Computed values

one-shot HSE06 on r2SCAN+rVV10 orbitals and geometries gives an antipolar Pbca ZrO₂ (211) slab in vacuum (5 cation layers) (indexed on a 10.1 × 5.3 × 5.1 Å cell, with 4 H2O taken up on each face per 91 Å² cell) (remark: not checked against measurements; sensitive to the arrangement of H; the k-mesh can miss a band edge) an electron affinity (from the bulk band edge, mean of both faces) of 1.62 eV.
one-shot HSE06 on r2SCAN+rVV10 orbitals and geometries predicts that a freestanding (101)-oriented tetragonal HfO₂ (P42/nmc) thin film with a thickness of 5 cation layers (indexed on a 3.6 × 3.6 × 5.2 Å cell, with 1 × (O replaced by 2 F) on each face per 45 Å² cell) (remark: not checked against measurements; it may have no barrier to the lower form; only metastable; the k-mesh can miss a band edge) has an electron affinity (from the bulk band edge, mean of both faces) of 2.80 eV.